With r²SCAN+rVV10, we obtain for a film of Nb₃Sn(100) on La₃TaO₇(100) a shortest interfacial contact distance of 2.01 Å.
With r²SCAN+rVV10, we obtain for a film of cubic LaAlO₃(110) on SiO₂(110) (I-42d) a shortest interfacial contact distance of 1.63 Å.
Calculations on a film of PdCoO₂(0001) on SrCO₃(100) with r²SCAN+rVV10 yield a shortest interfacial contact distance of 2.15 Å and an interface dipole Δ of 0.76 eV.
Calculations on a film of PrH₂(111) on TaVO₅(010) with r²SCAN+rVV10 yield a shortest interfacial contact distance of 2.07 Å and an interface dipole Δ of -3.35 eV.